Calculated properties

r2SCAN+rVV10 predicts that an m-Hf₀.₅Zr₀.₅O₂ (011) slab in vacuum (P21/c, 8 cation layers) (1 HF adsorbed on each side of the slab per 38 Å² cell, alternating Hf and Zr cation planes) (remark: not checked against measurements; sensitive to the arrangement of H) has a spacing between cation layers 7 and 8 (counted from the face with the higher vacuum level) of 1.414 Å.